{"compound": "decomposition CH2C(CH2)NC(CH3)NC(CH2)CH2* → CH2C(CH)NC(CH3)NC(CH2)CH2* + H* over Ni-terminated δ-Ni2Si(100), indexed with b < a < c", "method": "rev-vdW-DF2", "remark": "this method missed its lab check", "activation barrier from the adsorbed reactant [eV]": 0.81}
{"compound": "lone Mo adatom on two epitaxial Pt monolayers strained to the in-plane lattice of the underlying Ru(0001)", "method": "r2SCAN+rVV10", "remark": "not checked against measurements; the adatom is metastable, as it's lower once it enters or rearranges the surface; functionals disagree on its spin; the added element's arrangement is assumed", "hopping diffusion barrier in the easiest direction [eV]": 0.159}
{"compound": "wurtzite Zn0.67Mg0.33O doped with Y (4.17% of cation sites), charge-compensated by cation vacancies (2.08% of cation sites)", "system": "no applied stress, one SQS realization with cell contents Zn29Mg16Y2O48, uniformly poled (one domain)", "method": "DFT (LDA)", "remark": "not checked against measurements", "piezoelectric constant e33 [C/m²]": 1.68, "piezoelectric constant e31 [C/m²]": -0.58, "piezoelectric constant e15 [C/m²]": -0.42, "piezoelectric constant e31,f of a clamped film [C/m²]": -1.62}
{"compound": "Sr3Zr2O7 member of the Ruddlesden-Popper homologous series", "system": "stress-free, space group Cmc21, the ideal Ruddlesden-Popper cell's axes a ≤ b, single domain at 0 K and fixed strain", "method": "DFT (LDA)", "remark": "not checked against measurements", "permittivity between fields of ±1 MV/cm (along b)": 29.1, "polarization induced by 1 MV/cm (along b, in the stiffer sense) [μC/cm²]": 2.45, "energy density stored at 1 MV/cm (along b, in the stiffer sense) [J/cm³]": 1.22, "polarization induced by 1 MV/cm (along b, in the softer sense) [μC/cm²]": 2.54, "energy density stored at 1 MV/cm (along b, in the softer sense) [J/cm³]": 1.27}
{"compound": "W_Si in CoSi2(110) (Co/Si-terminated, site depth 1.9 Å)", "method": "rev-vdW-DF2", "height of W above the clean surface's top atoms [Å]": -1.80, "displacement of W from the lattice site [Å]": 0.07, "distance from W to the nearest Co [Å]": 2.31, "distance from W to the nearest Si [Å]": 2.69, "Bader charge of W [e]": 0.75, "largest displacement of a host atom [Å]": 0.15}
{"compound": "the gas-phase dissociation BOCl⁺ → BO + Cl⁺", "method": "ωB97M-V//ωB97X-D3(BJ)", "remark": "not checked against measurements", "dissociation energy at 0 K [eV]": 5.93}
{"compound": "bare NiAl(110)", "system": "O atom (bonded to C, and to Al of the surface) of intact adsorbed COS, coverage 1.08 per nm²", "method": "PBEsol ΔSCF on r2SCAN+rVV10 geometries", "remark": "not checked against measurements; at best metastable, as a reacted form is lower", "core-level O 1s binding-energy shift (relative to O bonded to C in gaseous COS, after adding the adsorbate-free surface's work function) [eV]": -4.67}
{"compound": "gaseous BBr3(SMe2)", "system": "name: tribromo(dimethyl sulfide)boron", "method": "ωB97M-V//ωB97X-D3(BJ)", "remark": "not checked against measurements", "vertical ionization energy [eV]": 9.52, "adiabatic electron affinity (the anion is in loosely held pieces) [eV]": 0.96, "anion vertical detachment energy (the anion is in loosely held pieces) [eV]": 4.52}